Calculated properties

r²SCAN+rVV10 gives CoMn5Ni (space group #160) (+1% biaxial strain in the (0001) plane) a volume of 10.4 Å³/atom.
PET-MAD-S 1.6 (machine-learned potential) predicts that CdMg2Se5Zn2 (space group #119) (+3.6% uniaxial strain along [100]) has a volume of 25.6 Å³/atom.